Computed values

Calculations on the reaction MoH2Cp2* + H* → MoH2(Cp)* + CpH* on Si-terminated tetragonal MoSi2(112) precovered with 7.3 H per nm² (1.65 nm² cell) with harmonic transition-state theory on r²SCAN+rVV10//rev-vdW-DF2 (remark: the same calculation in rev-vdW-DF2 missed its lab check on clean surfaces' barriers; the surface itself rearranges; the path may rise further; only an estimate, as no saddle converged; may be too fast, as any rise to the separated fragments isn't counted) yield a log10 of the forward rate constant in site⁻¹ s⁻¹ at 200 °C and unit coverages of -6.5, a log10 of the forward rate constant in site⁻¹ s⁻¹ at 300 °C and unit coverages of -3.2 and a log10 of the forward rate constant in site⁻¹ s⁻¹ at 400 °C and unit coverages of -0.9.
With harmonic transition-state theory on rev-vdW-DF2, we obtain for the dissociation of adsorbed CC(O)CO into adsorbed CC(C)O and O on Ir(100) (remark: this method missed its lab check on barriers) a decadic logarithm of the forward rate coefficient in s⁻¹ at 200 °C of -0.5, a decadic logarithm of the forward rate coefficient in s⁻¹ at 300 °C of 1.6, a decadic logarithm of the forward rate coefficient in s⁻¹ at 400 °C of 3.1 and a common logarithm of the rate constant of the back reaction in s⁻¹ per site, at 300 °C and unit coverages of 5.7.
With harmonic transition-state theory on RPBE//rev-vdW-DF2, we obtain for the reaction Ru(cymene)(chd)* → Ru(cymene)* + chd* on Ru(0001) precovered with 7.5 O per nm² (1.59 nm² cell, chd: 1,3-cyclohexadiene, cymene: p-cymene) (remark: includes a transfer of charge that depends on the cell, and is probably overstated; the path may rise further; only an estimate, as no saddle converged; may be too fast, as any rise to the separated fragments isn't counted) a decadic logarithm of the forward rate coefficient in s⁻¹ at 200 °C of -2.4, a decadic logarithm of the forward rate coefficient in s⁻¹ at 300 °C of 0.2 and a decadic logarithm of the forward rate coefficient in s⁻¹ at 400 °C of 2.0.
Calculations on the reaction ZrCpCl3* + AlH3* → ZrCpCl2* + AlH3Cl* on Al-terminated D023-ZrAl3(110) with harmonic transition-state theory on optB88-vdW//rev-vdW-DF2 (remark: the same calculation in rev-vdW-DF2 missed its lab check on barriers; the saddle is mainly another motion than the bond's breaking; further bonds break past the saddle) yield a log10 of the forward rate constant in site⁻¹ s⁻¹ at 200 °C and unit coverages of 7.1, a log10 of the forward rate constant in site⁻¹ s⁻¹ at 300 °C and unit coverages of 8.0, a log10 of the forward rate constant in site⁻¹ s⁻¹ at 400 °C and unit coverages of 8.7 and a common logarithm of the rate constant of the back reaction in s⁻¹ per site, at 300 °C and unit coverages of 7.1.